DFT results

Task: estimate the transition-state theory on rev-vdW-DF2//r2SCAN+rVV10 result for MoCl5 adsorbed on a full inhibitor layer of hexanethiol (bound by HexSH → C6H13S* + ½ H2; 5.6 per nm²), less one molecule per cell, on clean TiN(100) (1.78 nm² periodic slab, gas held at 10 Pa) (remark: not checked against measurements; the adsorbed precursor is ionized, so this holds only at about one per cell; with estimated vibrations).
Answer: log₁₀ of the equilibrium fractional surface coverage of the undissociated molecule at 400 °C, reactions excluded -6.8

Task: estimate the transition-state theory on optB88-vdW//r2SCAN+rVV10 result for H2 adsorbed on a full inhibitor layer of acetylacetone (enol) (bound by Hacac + OH* → C5H7O2* + H2O; 3.6 per nm²) on amorphous Al2O3 film surface with an areal OH density of 7.2/nm² (1.11 nm² periodic slab, gas held at 10 Pa) (remark: r2SCAN+rVV10 missed its lab check on layers' densities and losses; one patch of a glass that a learned potential made; the slab has a lower form).
Answer: log₁₀ of the equilibrium fractional surface coverage of the undissociated molecule at 250 °C, reactions excluded -7.6

Task: estimate the transition-state theory on rev-vdW-DF2//r2SCAN+rVV10 result for MoCl5 adsorbed on a full inhibitor layer of aniline (bound by aniline → C6H6N* + H*; 1.4 per nm²) on dehydrated a-SiO2 (1.4 free OH nm⁻², strained and exposed Si) (1.45 nm² periodic slab, gas held at 10 Pa) (remark: not checked against measurements; one patch of a glass that a learned potential made; the slab has a lower form; with estimated vibrations).
Answer: log₁₀ of the equilibrium fractional surface coverage of the undissociated molecule at 400 °C, reactions excluded -7.1

Task: estimate the transition-state theory on optB88-vdW//r2SCAN+rVV10 result for tricarbonyl(2,3-dimethylbutadiene)ruthenium adsorbed on a full inhibitor layer of bis(dimethylamino)dimethylsilane (bound by SiMe2(NMe2)2 → SiC6H17N2* + ½ H2; 1.9 per nm²) on bare Ru(0001) (1.57 nm² cell, gas at 10 Pa) (remark: not checked against measurements; with estimated vibrations).
Answer: log₁₀ of the equilibrium fractional surface coverage of the undissociated molecule at 250 °C, reactions excluded -8.7

Task: estimate the transition-state theory on r2SCAN+rVV10 result for Mo(CO)6 adsorbed on a full inhibitor layer of HCOOH (bound by HCOOH + NH2* → CHO2* + NH3; 4.3 per nm²) on a-Si3N4 with 4.3 NH2/nm² and 4.3 NH/nm² (1.16 nm² periodic slab, gas held at 10 Pa) (remark: not checked against measurements; one patch of a glass that a learned potential made; the slab has a lower form; with estimated vibrations).
Answer: log₁₀ of the equilibrium fractional surface coverage of the undissociated molecule at 250 °C, reactions excluded -7.9

Task: estimate the transition-state theory on rev-vdW-DF2//r2SCAN+rVV10 result for tetrakis(dimethylamido)hafnium adsorbed on a full inhibitor layer of hexafluoroacetylacetone (enol) (bound by Hhfac → C5HO2F6* + ½ H2; 2.0 per nm²) on bare (110) face of tungsten (1.48 nm² periodic slab, gas held at 10 Pa) (remark: not checked against measurements; with estimated vibrations).
Answer: log₁₀ of the equilibrium fractional surface coverage of the undissociated molecule at 250 °C, reactions excluded -8.0

Q: What does transition-state theory on r2SCAN+rVV10 give for MoCl5 adsorbed on a full inhibitor layer of phenol (bound by phenol → C6H5O* + ½ H2; 2.6 per nm²) on bare (110) face of molybdenum (1.54 nm² periodic slab, gas held at 10 Pa) (remark: not checked against measurements; each molecule is taken to wait as the bound ion; the adsorbed precursor is ionized, so this holds only at about one per cell; with estimated vibrations)?
A: The log₁₀ of the equilibrium fractional surface coverage of the undissociated molecule at 400 °C, reactions excluded is -1.4.

Task: estimate the transition-state theory on r2SCAN+rVV10 result for tetrakis(dimethylamido)hafnium adsorbed on a full inhibitor layer of trimethoxy(propyl)silane (bound by Si(nPr)(OMe)3 + H* → SiC5H13O2* + CH4O; 2.5 per nm²), less one molecule per cell, on amorphous HfO2 with 6.7 OH per nm² (1.19 nm² cell, gas at 10 Pa) (remark: not checked against measurements; one patch of a glass that a learned potential made; with estimated vibrations).
Answer: log₁₀ of the equilibrium fractional surface coverage of the undissociated molecule at 250 °C, reactions excluded -7.2